Calculated properties

r2SCAN+rVV10 predicts that a parallel bilayer of PtSe2 on HfSe2 in AbC CaB stacking (sites lettered from the bottom, anions in capitals, strained to a common lattice) (remark: not checked against measurements) has a ΔE relative to AbC AbC stacking of 89.87 meV per unit cell, an interlayer spacing d (between the facing atomic planes) of 3.757 Å and an electrostatic potential jump from the vacuum below to the vacuum above of 64.9 mV.